Calculated properties

According to MACE-MPA-0 (machine-learned potential), iridium sesquiselenide(0 1 0) (Pbcn) (6.3 Å film) has a surface energy of 0.6 J/m².
Experimentally, MgO (Fm-3m) has an electron affinity of 1 eV. At the DFT-r2SCAN level, wurtzite magnesium monoxide(11-20) (13.2 Å film) shows an electron affinity of 2.0 eV.